Calculated properties

ωB97M-V//ωB97X-D3(BJ) predicts that gaseous ZrF4(thf) (name: tetrafluoro(tetrahydrofuran)zirconium) has a O 2p share of the orbital emptied by vertical ionization of 60 %, a H 1s share of the orbital emptied by vertical ionization of 22 %, a C 2p share of the orbital emptied by vertical ionization of 14 % and a root-mean-square radius of the orbital emptied by vertical ionization of 1.5 Å.
DFT (r2SCAN) gives a Ga atom (with a share of the trapped electrons; neighbours O at 1.82, 1.88 and 1.90 Å; nearest metal Zn at 2.59 Å; 1.62 Å from the defect) at an O vacancy (charge 0; the missing O was bonded to 2 Ga and 1 Zn; nearest metals Zn at 1.3 Å, Ga at 1.6 Å, Ga at 1.7 Å, Ga at 3.5 Å and In at 3.8 Å) in amorphous InGaZnO4 of low density (4.75 g/cm³) (remark: a learned potential made the glass) a gain of s electrons in the atom's sphere (relative to the same atom without the defect) of 0.05.
r2SCAN+rVV10 predicts that a C atom (in C9H17N2Zr; bonded to H, 2 C and Zr; one of 5 alike) of the adsorbed product of the step O-H* + ZrCp(NMe2)3 → O-Zr(C5H5)(NMe2)2* + HNMe2 on silanol-terminated SiO₂ (α-cristobalite, (101) face) with 4.9 single ≡Si–OH sites per nm² (0.61 nm⁻² coverage) (remark: the product may have lower forms) has a bond length C-H of 1.08 Å, a shortest bond length C-C of 1.41 Å, a longest bond length C-C of 1.42 Å, a bond length C-Zr of 2.53 Å and a height above the adsorbate-free surface's top heavy atom of 2.8 Å.
rev-vdW-DF2 predicts that CH4 adsorbed on Rh(111) precovered with 4.0 CH per nm² (1.01 nm² cell) has a C-H bond length within the adsorbate of 1.10 Å.